DFT results

ordered Hf0.5Zr0.5O2 [#7], H at an interstitial site paired with Sc replacing Hf, polar orthorhombic phase, Hf and Zr in alternate (001) planes, charge 0, atom: Sc with 7 O at 2.10 to 2.27 Å and 1 H at 2.37 Å, part of the defect; PBEsol ΔSCF on r2SCAN geometries (remark: such values missed their lab check, which had only other elements); Sc 2p core-level shift with respect to Sc_Hf in the -1 charge state: 0.18 eV
4H-carborundum, H at an interstitial site paired with Sc replacing Si, 4H polytype, charge 0, on the Si site with 4 C at 1.88 to 1.89 Å, atom: Sc with 4 C at 2.10 to 2.16 Å, part of the defect; r2SCAN ΔSCF (remark: such values missed their lab check, which had only other elements); Sc 2p core-level shift with respect to Sc_Si in the -1 charge state: 1.07 eV; initial-state term of ΔE_B(Sc 2p) (reference: Sc on the Si site, defect charge -1): 1.11 eV; core-hole screening contribution to the Sc 2p binding-energy shift with respect to substitutional Sc_Si with charge -1: -0.04 eV
cubic Sc2O3 [Ia-3], F on O's site next to F on O's site, charge -2, atom: Sc with 4 O at 2.05 to 2.27 Å and 1 F at 2.13 Å, 1.9 Å from the defect; r2SCAN ΔSCF (remark: such values missed their lab check, which had only other elements); Sc 2p binding energy shift with respect to the corresponding site in the pristine bulk: -3.09 eV; Sc 2p XPS chemical shift vs. the mean of all scandium sites in the defect-free crystal: -3.12 eV; Sc 2p BE shift due to initial-state effects, relative to the same lattice site in the pristine bulk: -1.48 eV; screening contribution to the Sc 2p binding-energy shift with respect to the corresponding site in the pristine crystal: -1.61 eV